Simulation summary

When SiF/W(110) (surface cell area 1.14 nm²) is calculated with rev-vdW-DF2 (remark: the program warned about an electronic state), the mean formation energy per adsorbate (13.2 per nm², against HF(g), SiH4(g) and H2(g)) is -2.13 eV.
When atomic hydrogen adsorbed as a layer on Si-terminated tetragonal MoSi₂(112) (surface cell area 1.24 nm²) is calculated with RPBE//rev-vdW-DF2 (remark: not checked against measurements; the surface itself rearranges; at best metastable in rev-vdW-DF2; may be far too high, as forms that rebuild the surface were set aside), the mean formation energy per adsorbate (23.4 per nm², against H2(g)) is 0.13 eV.
We ran rev-vdW-DF2 on an adlayer of dmap on Ni/Si-terminated NiSi(111) (1.54 nm² cell, dmap: 1-dimethylamino-2-propoxide) (remark: not checked against measurements; the surface itself rearranges; a forced packing, past saturation) and found that its mean formation energy per adsorbate (5.2 per nm², against CH4(g), H2O(g), NH3(g) and H2(g)) is 4.68 eV.
We ran r²SCAN+rVV10//rev-vdW-DF2 on an adlayer of atomic Al on Ir(100) (1.19 nm² cell) (remark: not checked against measurements) and found that its mean formation energy per adsorbate (0.8 per nm², against Al(s)) is -2.27 eV, its mean formation energy per adsorbate (3.4 per nm², against Al(s)) is -2.21 eV, its mean formation energy per adsorbate (5.0 per nm², against Al(s)) is -2.19 eV, its mean formation energy per adsorbate (6.7 per nm², against Al(s)) is -2.19 eV, its mean formation energy per adsorbate (8.4 per nm², against Al(s)) is -2.00 eV and its mean formation energy per adsorbate (10.1 per nm², against Al(s)) is -1.85 eV.
When an adlayer of NiCp on Ni-terminated δ-Ni2Si(100) (axes b < a < c) (surface cell area 1.05 nm²) is calculated with rev-vdW-DF2 (remark: not checked against measurements), the mean formation energy per adsorbate (1.0 per nm², against Ni(s), CH4(g) and H2(g)) is 4.21 eV, the mean formation energy per adsorbate (1.9 per nm², against Ni(s), CH4(g) and H2(g)) is 4.23 eV and the mean formation energy per adsorbate (3.8 per nm², against Ni(s), CH4(g) and H2(g)) is 4.98 eV.
We ran RPBE//rev-vdW-DF2 on an adlayer of EtCp on Si-terminated CoSi2(111) (surface cell area 1.49 nm²) (remark: not checked against measurements) and found that its mean formation energy per adsorbate (0.7 per nm², against CH4(g) and H2(g)) is 8.40 eV, its mean formation energy per adsorbate (1.3 per nm², against CH4(g) and H2(g)) is 8.50 eV, its mean formation energy per adsorbate (2.0 per nm², against CH4(g) and H2(g)) is 8.57 eV, its mean formation energy per adsorbate (2.7 per nm², against CH4(g) and H2(g)) is 8.73 eV, its mean formation energy per adsorbate (4.0 per nm², against CH4(g) and H2(g)) is 8.84 eV and its mean formation energy per adsorbate (4.7 per nm², against CH4(g) and H2(g)) is 9.22 eV.
We ran optB88-vdW//rev-vdW-DF2 on BH/Mo(110) (surface cell area 1.12 nm²) (remark: lies above a mixture of thinner and denser layers in rev-vdW-DF2) and found that its mean formation energy per adsorbate (2.7 per nm², against BH3(g) and H2(g)) is -1.79 eV and its mean formation energy per adsorbate (15.2 per nm², against BH3(g) and H2(g)) is -1.65 eV.
When an adlayer of atomic Cl on Al-terminated Al3Ti(110) (1.4 nm² cell) is calculated with r²SCAN+rVV10//rev-vdW-DF2 (remark: not checked against measurements; the surface itself rearranges; at best metastable in rev-vdW-DF2; may be far too high, as forms that rebuild the surface were set aside), the mean formation energy per adsorbate (8.6 per nm², against Cl2(g)) is -2.38 eV.
We ran optB88-vdW//rev-vdW-DF2 on θ-CuAl₂(001) slab with Al termination and a NH adsorbate layer (surface cell area 1.46 nm²) (remark: not checked against measurements; the surface itself rearranges; lies above a mixture of thinner and denser layers in rev-vdW-DF2) and found that its mean formation energy per adsorbate (6.8 per nm², against NH3(g) and H2(g)) is -1.44 eV.
When an adlayer of SiH3 on Si-terminated TiSi(210) (axes b < c < a) (0.97 nm² cell) is calculated with optB88-vdW//rev-vdW-DF2 (remark: not checked against measurements), the mean formation energy per adsorbate (1.0 per nm², against SiH4(g) and H2(g)) is -0.84 eV, the mean formation energy per adsorbate (2.1 per nm², against SiH4(g) and H2(g)) is -0.88 eV, the mean formation energy per adsorbate (3.1 per nm², against SiH4(g) and H2(g)) is -0.87 eV, the mean formation energy per adsorbate (4.1 per nm², against SiH4(g) and H2(g)) is -0.86 eV, the mean formation energy per adsorbate (5.1 per nm², against SiH4(g) and H2(g)) is -0.78 eV and the mean formation energy per adsorbate (6.2 per nm², against SiH4(g) and H2(g)) is -0.66 eV.
We ran optB88-vdW//rev-vdW-DF2 on an adlayer of atomic O on Al/Ir-terminated IrAl(110) (1.02 nm² cell) (remark: not checked against measurements) and found that its mean formation energy per adsorbate (1.0 per nm², against O2(g)) is -2.91 eV, its mean formation energy per adsorbate (3.9 per nm², against O2(g)) is -3.17 eV, its mean formation energy per adsorbate (5.9 per nm², against O2(g)) is -3.13 eV and its mean formation energy per adsorbate (7.8 per nm², against O2(g)) is -3.12 eV.
We ran RPBE//rev-vdW-DF2 on an adlayer of CH3O on Si-terminated NbSi2(10-12) (1.53 nm² cell) (remark: not checked against measurements; the surface itself rearranges; may be far too high, as forms that rebuild the surface were set aside) and found that its mean formation energy per adsorbate (12.4 per nm², against CH4(g), H2O(g) and H2(g)) is 1.61 eV and its mean formation energy per adsorbate (13.0 per nm², against CH4(g), H2O(g) and H2(g)) is 1.71 eV.
When CHC/Ru(101̄5) (surface cell area 1.35 nm²) is calculated with rev-vdW-DF2, the mean formation energy per adsorbate (0.7 per nm², against CH4(g) and H2(g)) is 1.29 eV, the mean formation energy per adsorbate (3.0 per nm², against CH4(g) and H2(g)) is 1.48 eV, the mean formation energy per adsorbate (4.4 per nm², against CH4(g) and H2(g)) is 1.60 eV, the mean formation energy per adsorbate (5.9 per nm², against CH4(g) and H2(g)) is 1.71 eV, the mean formation energy per adsorbate (7.4 per nm², against CH4(g) and H2(g)) is 1.86 eV and the mean formation energy per adsorbate (8.1 per nm², against CH4(g) and H2(g)) is 2.02 eV.
When N(CH₃)₂ adlayer on the Co/Si-terminated CoSi(100) surface (surface cell area 1.17 nm²) is calculated with rev-vdW-DF2 (remark: not checked against measurements), the mean formation energy per adsorbate (0.9 per nm², against CH4(g), NH3(g) and H2(g)) is 0.76 eV, the mean formation energy per adsorbate (1.7 per nm², against CH4(g), NH3(g) and H2(g)) is 0.77 eV, the mean formation energy per adsorbate (2.6 per nm², against CH4(g), NH3(g) and H2(g)) is 0.83 eV, the mean formation energy per adsorbate (3.4 per nm², against CH4(g), NH3(g) and H2(g)) is 0.88 eV, the mean formation energy per adsorbate (4.3 per nm², against CH4(g), NH3(g) and H2(g)) is 1.00 eV and the mean formation energy per adsorbate (5.1 per nm², against CH4(g), NH3(g) and H2(g)) is 1.27 eV.
We ran optB88-vdW//rev-vdW-DF2 on C5H5 adsorbed on the Al/Sc-terminated Al₃Sc(111) surface (surface cell area 1.16 nm²) (remark: not checked against measurements) and found that its mean formation energy per adsorbate (0.9 per nm², against CH4(g) and H2(g)) is 4.32 eV, its mean formation energy per adsorbate (1.7 per nm², against CH4(g) and H2(g)) is 4.38 eV and its mean formation energy per adsorbate (2.6 per nm², against CH4(g) and H2(g)) is 4.45 eV.
When an adlayer of atomic Br on N/Ti-terminated TiN(100) (1.07 nm² cell) is calculated with rev-vdW-DF2 (remark: not checked against measurements), the mean formation energy per adsorbate (0.9 per nm², against Br2(g)) is -2.24 eV, the mean formation energy per adsorbate (1.9 per nm², against Br2(g)) is -2.15 eV, the mean formation energy per adsorbate (2.8 per nm², against Br2(g)) is -2.09 eV, the mean formation energy per adsorbate (3.7 per nm², against Br2(g)) is -2.04 eV, the mean formation energy per adsorbate (5.6 per nm², against Br2(g)) is -1.93 eV and the mean formation energy per adsorbate (6.5 per nm², against Br2(g)) is -1.85 eV.